compound; symmetry; system; method; remark; result
W; Pm-3n; -; DFT (r2SCAN); -; D(E) averaged from about 0.4 eV below to about 0.4 eV above EF 0.374 states/eV per atom
Ti2SiAs3; P-4m2; -; optB86b-vdW; -; D(E) averaged from about 0.4 eV below to about 0.4 eV above EF 0.343 states/eV per atom
SnCu2; P4/nmm; bismuth-for-tin substitution, 1 in every 8 substituted; r2SCAN+SOC; -; D(E) averaged from about 0.4 eV below to about 0.4 eV above EF 0.310 states/eV per atom
Ga3In5Ba2; C222; zinc-for-indium substitution (site 2 of 4), 1 in every 15 substituted; HSEsol; -; D(E) averaged from about 0.4 eV below to about 0.4 eV above EF 0.229 states/eV per atom
Au2MgCaBa; I-4m2; neutral barium vacancy, 25-atom host supercell; HISS; -; D(E) averaged from about 0.4 eV below to about 0.4 eV above EF 0.483 states/eV per atom
Al4CuTi; I4/mmm; zirconium-for-titanium substitution, 1 in every 4 substituted; rVV10; -; D(E) averaged from about 0.4 eV below to about 0.4 eV above EF 0.810 states/eV per atom
Ca2LaN2; R-3m; neutral La-on-Ca antisite, 35-atom cell; rVV10; -; D(E) averaged from about 0.4 eV below to about 0.4 eV above EF 0.255 states/eV per atom
HfPt3Se6Te2; P3m1; Bi substituting for Se (site 2 of 6), 1 in 18; r2SCAN+D3(BJ); -; D(E) averaged from about 0.4 eV below to about 0.4 eV above EF 0.276 states/eV per atom
Al2Ga3N3SbAs; Cm; -; DFT (LDA); doubtful; D(E) averaged from about 0.4 eV below to about 0.4 eV above EF 0.118 states/eV per atom
Cu3Ag; P4/mmm; -; HSE12; -; D(E) averaged from about 0.4 eV below to about 0.4 eV above EF 0.218 states/eV per atom
Nb2Ta2Se3S3; Pm; -; DFT (r2SCAN); -; "D(E) averaged from about 0.4 eV below to about 0.4 eV above EF 0.430 states/eV per atom; G_VRH 47.09 GPa; Young's modulus (Voigt–Reuss–Hill average) 117.2 GPa; mixing energy relative to Nb4Se3S3 and Ta4Se3S3 in the Pm structure -5.098 meV/atom; ν_VRH 0.244; aggregate compressional wave velocity VP 4.292 km s⁻¹"
Ti10Si7; P-31m; neutral Si interstitial, 34-atom cell; DFT-PBEsol; -; D(E) averaged from about 0.4 eV below to about 0.4 eV above EF 0.655 states/eV per atom